Computed values

We ran r2SCAN meta-GGA on SnO2 (P42/mnm) with Sb on 2.08% of the Sn sites (5.7×10²⁰ cm⁻³) (periodic array of neutral dopants, at the undoped r2SCAN lattice, no spin-orbit coupling) (remark: the same calculation in HSE06 missed its lab check) and found that its theoretical electron-induced band gap change in the pristine host (jellium model, equal carrier density) is -0.003 eV, its optical gap widening in a charged cell of the undoped host with as many extra electrons and a uniform positive background is 1.026 eV, its electron optical mass in the jellium-doped pure host at equal carrier density is 0.344 m₀ and its Drude plasma frequency of the pristine host with the same electron concentration and a uniform compensating background is 1.52 eV.

When 3C-SiC:As (F-43m, [As] = 1.8×10²¹ cm⁻³, 3.7% of Si sites) (periodic array of neutral dopants, at the undoped r2SCAN lattice, no spin-orbit coupling) is calculated with LAK on r2SCAN geometries (remark: the same calculation in HSE06 missed its lab check), the theoretical electron-induced band gap change in the pristine host (jellium model, equal carrier density) is -0.060 eV, the electron optical mass in the jellium-doped pure host at equal carrier density is 0.385 m₀ and the Drude plasma frequency of the pristine host with the same electron concentration and a uniform compensating background is 2.53 eV.

When 2H-WS₂ (space group P63/mmc) with As replacing 1.56% of the S atoms (5.7×10²⁰ cm⁻³) (bulk layered crystal, periodic array of neutral dopants, at the undoped r2SCAN+rVV10 lattice, no spin-orbit coupling) is calculated with LAK on r2SCAN+rVV10 geometries (remark: the same calculation in HSE06 missed its lab check), the theoretical band gap change of the undoped host at the same hole concentration in a jellium background is 0.003 eV, the conductivity effective mass of the undoped host with an equal hole concentration in jellium is 0.744 m₀ and the bare plasma energy of the undoped host with the same number of holes in jellium is 1.03 eV.

When bulk GaAs (F-43m) in which Te substitutes for 6.25% of the As (N_Te = 1.4×10²¹ cm⁻³) (periodic array of neutral dopants, at the undoped r2SCAN lattice, no spin-orbit coupling) is calculated with r2SCAN meta-GGA (remark: the same calculation in HSE06 missed its lab check), the theoretical electron-induced band gap change in the pristine host (jellium model, equal carrier density) is -0.008 eV.

When Al-substituted SiGe (F-43m, 0.926% Al occupancy on the Si site, 2.2×10²⁰ cm⁻³) (ordered alloy, periodic array of neutral dopants, at the undoped r2SCAN lattice, no spin-orbit coupling) is calculated with LAK on r2SCAN geometries (remark: the same calculation in HSE06 missed its lab check), the theoretical band gap change of the undoped host at the same hole concentration in a jellium background is 0.004 eV, the conductivity effective mass of the undoped host with an equal hole concentration in jellium is 0.305 m₀ and the bare plasma energy of the undoped host with the same number of holes in jellium is 0.991 eV.

We ran r2SCAN meta-GGA on 3C-SiC:N (F-43m, [N] = 3.0×10²¹ cm⁻³, 6.25% of C sites) (periodic array of neutral dopants, at the undoped r2SCAN lattice, no spin-orbit coupling) (remark: the same calculation in HSE06 missed its lab check) and found that its theoretical electron-induced band gap change in the pristine host (jellium model, equal carrier density) is -0.027 eV, its electron optical mass in the jellium-doped pure host at equal carrier density is 0.411 m₀ and its Drude plasma frequency of the pristine host with the same electron concentration and a uniform compensating background is 3.18 eV.

We ran LAK on r2SCAN geometries on beta-Ga₂O₃ (C2/m) containing 1.6×10²¹ tantalum atoms per cubic centimeter in place of 4.17% of its gallium atoms (periodic array of neutral dopants, site beside 6 O, at the undoped r2SCAN lattice, no spin-orbit coupling) (remark: the same calculation in HSE06 missed its lab check) and found that its theoretical electron-induced band gap change in the pristine host (jellium model, equal carrier density) is -0.009 eV, its optical gap widening in a charged cell of the undoped host with as many extra electrons and a uniform positive background is 1.345 eV, its electron optical mass in the jellium-doped pure host at equal carrier density is 0.482 m₀ and its Drude plasma frequency of the pristine host with the same electron concentration and a uniform compensating background is 2.13 eV.

When tetragonal SnO₂ (P42/mnm) with 2.08% of the O atoms replaced by Br (1.1×10²¹ cm⁻³) (periodic array of neutral dopants, at the undoped r2SCAN lattice, site symmetry m, no spin-orbit coupling) is calculated with HSE06 on r2SCAN geometries (remark: this method missed its lab check; another form is close in energy, and other methods may prefer it), the theoretical electron-induced band gap change in the pristine host (jellium model, equal carrier density) is -0.113 eV, the optical gap widening in a charged cell of the undoped host with as many extra electrons and a uniform positive background is 1.437 eV, the electron optical mass in the jellium-doped pure host at equal carrier density is 0.377 m₀ and the Drude plasma frequency of the pristine host with the same electron concentration and a uniform compensating background is 2.05 eV.

We ran r2SCAN meta-GGA on InP (F-43m) with Be on 1.56% of the In sites (3.1×10²⁰ cm⁻³) (periodic array of neutral dopants, at the undoped r2SCAN+rVV10 lattice, no spin-orbit coupling) (remark: the same calculation in HSE06 missed its lab check) and found that its theoretical band gap change of the undoped host at the same hole concentration in a jellium background is 0.006 eV, its absorption-edge blueshift for the pristine host with as many holes and a uniform compensating background is 0.219 eV, its conductivity effective mass of the undoped host with an equal hole concentration in jellium is 0.497 m₀ and its bare plasma energy of the undoped host with the same number of holes in jellium is 0.922 eV.

We ran TASK on r2SCAN geometries on heavily arsenic-doped 4H-SiC (P6_3mc) with 1.56% silicon-site substitution (7.6×10²⁰ cm⁻³) (periodic array of neutral dopants, site beside 4 C (quasi-cubic), at the undoped r2SCAN lattice, site symmetry 3m, no spin-orbit coupling) (remark: the same calculation in HSE06 missed its lab check; another form is close in energy, and other methods may prefer it) and found that its theoretical electron-induced band gap change in the pristine host (jellium model, equal carrier density) is -0.020 eV, its electron optical mass in the jellium-doped pure host at equal carrier density is 0.407 m₀ and its Drude plasma frequency of the pristine host with the same electron concentration and a uniform compensating background is 1.60 eV.

When bulk GaAs (F-43m) in which Se substitutes for 6.25% of the As (N_Se = 1.4×10²¹ cm⁻³) (periodic array of neutral dopants, at the undoped r2SCAN lattice, no spin-orbit coupling) is calculated with TASK on r2SCAN geometries (remark: the same calculation in HSE06 missed its lab check), the theoretical electron-induced band gap change in the pristine host (jellium model, equal carrier density) is -0.020 eV.

We ran r2SCAN meta-GGA on SiGe (F-43m) with Al on 3.12% of the Ge sites (7.3×10²⁰ cm⁻³) (ordered alloy, periodic array of neutral dopants, at the undoped r2SCAN lattice, no spin-orbit coupling) (remark: the same calculation in HSE06 missed its lab check) and found that its theoretical band gap change of the undoped host at the same hole concentration in a jellium background is 0.016 eV, its conductivity effective mass of the undoped host with an equal hole concentration in jellium is 0.318 m₀ and its bare plasma energy of the undoped host with the same number of holes in jellium is 1.78 eV.

When 3C-SiC:Al (F-43m, [Al] = 1.5×10²¹ cm⁻³, 3.12% of Si sites) (periodic array of neutral dopants, at the undoped r2SCAN lattice, no spin-orbit coupling) is calculated with TASK on r2SCAN geometries (remark: the same calculation in HSE06 missed its lab check), the theoretical band gap change of the undoped host at the same hole concentration in a jellium background is 0.041 eV, the conductivity effective mass of the undoped host with an equal hole concentration in jellium is 0.678 m₀ and the bare plasma energy of the undoped host with the same number of holes in jellium is 1.75 eV.

When bulk GaAs (F-43m) in which S substitutes for 6.25% of the As (N_S = 1.4×10²¹ cm⁻³) (periodic array of neutral dopants, at the undoped r2SCAN lattice, no spin-orbit coupling) is calculated with TASK on r2SCAN geometries (remark: the same calculation in HSE06 missed its lab check), the theoretical electron-induced band gap change in the pristine host (jellium model, equal carrier density) is -0.020 eV.

When hexagonal ZnO (P63mc) with F substituting for 2.78% of the O atoms (1.2×10²¹ cm⁻³) (periodic array of neutral dopants, at the undoped r2SCAN lattice, no spin-orbit coupling) is calculated with r2SCAN meta-GGA (remark: the same calculation in HSE06 missed its lab check), the theoretical electron-induced band gap change in the pristine host (jellium model, equal carrier density) is -0.025 eV, the optical gap widening in a charged cell of the undoped host with as many extra electrons and a uniform positive background is 1.335 eV, the electron optical mass in the jellium-doped pure host at equal carrier density is 0.469 m₀ and the Drude plasma frequency of the pristine host with the same electron concentration and a uniform compensating background is 1.86 eV.

We ran r2SCAN meta-GGA on crystalline germanium (Fd-3m) doped to 1.4×10²¹ cm⁻³ with substitutional aluminum (3.12 atomic percent) (periodic array of neutral dopants, at the undoped r2SCAN lattice, no spin-orbit coupling, conduction band edge taken at L) (remark: the same calculation in HSE06 missed its lab check; the band edge that is followed isn't the host's outermost in this method) and found that its theoretical band gap change of the undoped host at the same hole concentration in a jellium background is 0.015 eV.

When gallium-doped germanium (Fd-3m) with a substitutional dopant concentration of 6.8×10²⁰ cm⁻³ (1.56 at.%) (periodic array of neutral dopants, at the undoped r2SCAN lattice, no spin-orbit coupling, conduction band edge taken at L) is calculated with HSE06 on r2SCAN geometries (remark: this method missed its lab check; the band edge that is followed isn't the host's outermost in this method), the theoretical band gap change of the undoped host at the same hole concentration in a jellium background is -0.015 eV.

We ran LAK on r2SCAN geometries on 3C-SiC:Bi (F-43m, [Bi] = 3.0×10²¹ cm⁻³, 6.25% of C sites) (periodic array of neutral dopants, at the undoped r2SCAN lattice, no spin-orbit coupling) (remark: the same calculation in HSE06 missed its lab check) and found that its theoretical electron-induced band gap change in the pristine host (jellium model, equal carrier density) is -0.103 eV, its electron optical mass in the jellium-doped pure host at equal carrier density is 0.414 m₀ and its Drude plasma frequency of the pristine host with the same electron concentration and a uniform compensating background is 3.17 eV.

We ran LAK on r2SCAN geometries on aluminum-doped silicon (Fd-3m) with a substitutional dopant concentration of 3.9×10²⁰ cm⁻³ (0.781 at.%) (periodic array of neutral dopants, at the undoped r2SCAN lattice, no spin-orbit coupling) (remark: the same calculation in HSE06 missed its lab check) and found that its theoretical band gap change of the undoped host at the same hole concentration in a jellium background is 0.008 eV, its conductivity effective mass of the undoped host with an equal hole concentration in jellium is 0.361 m₀ and its bare plasma energy of the undoped host with the same number of holes in jellium is 1.22 eV.

We ran TASK on r2SCAN geometries on ZnO (space group P6_3mc) doped with 8.8×10²⁰ cm⁻³ of F replacing 2.08% of the O atoms (periodic array of neutral dopants, at the undoped r2SCAN lattice, no spin-orbit coupling) (remark: the same calculation in HSE06 missed its lab check) and found that its theoretical electron-induced band gap change in the pristine host (jellium model, equal carrier density) is -0.045 eV, its optical gap widening in a charged cell of the undoped host with as many extra electrons and a uniform positive background is 1.059 eV, its electron optical mass in the jellium-doped pure host at equal carrier density is 0.431 m₀ and its Drude plasma frequency of the pristine host with the same electron concentration and a uniform compensating background is 1.68 eV.

We ran TASK on r2SCAN geometries on crystalline silicon (Fd-3m) doped to 1.5×10²¹ cm⁻³ with substitutional gallium (3.12 atomic percent) (periodic array of neutral dopants, at the undoped r2SCAN lattice, no spin-orbit coupling) (remark: the same calculation in HSE06 missed its lab check) and found that its theoretical band gap change of the undoped host at the same hole concentration in a jellium background is 0.034 eV, its conductivity effective mass of the undoped host with an equal hole concentration in jellium is 0.363 m₀ and its bare plasma energy of the undoped host with the same number of holes in jellium is 2.42 eV.

When 3C-SiC (F-43m) with As on 6.25% of the C sites (3.0×10²¹ cm⁻³) (periodic array of neutral dopants, at the undoped r2SCAN lattice, no spin-orbit coupling) is calculated with LAK on r2SCAN geometries (remark: the same calculation in HSE06 missed its lab check), the theoretical electron-induced band gap change in the pristine host (jellium model, equal carrier density) is -0.103 eV, the electron optical mass in the jellium-doped pure host at equal carrier density is 0.414 m₀ and the Drude plasma frequency of the pristine host with the same electron concentration and a uniform compensating background is 3.17 eV.

When Si-substituted InAs (F-43m, 3.12% Si occupancy on the In site, 5.6×10²⁰ cm⁻³) (periodic array of neutral dopants, at the undoped r2SCAN+rVV10 lattice, no spin-orbit coupling) is calculated with HSE06 on r2SCAN geometries (remark: this method missed its lab check), the theoretical electron-induced band gap change in the pristine host (jellium model, equal carrier density) is -0.036 eV.

When GaAs (F-43m) with Ge on 1.56% of the As sites (3.4×10²⁰ cm⁻³) (periodic array of neutral dopants, at the undoped r2SCAN lattice, no spin-orbit coupling) is calculated with r2SCAN meta-GGA (remark: the same calculation in HSE06 missed its lab check), the theoretical band gap change of the undoped host at the same hole concentration in a jellium background is 0.003 eV, the absorption-edge blueshift for the pristine host with as many holes and a uniform compensating background is 0.287 eV, the conductivity effective mass of the undoped host with an equal hole concentration in jellium is 0.397 m₀ and the bare plasma energy of the undoped host with the same number of holes in jellium is 1.09 eV.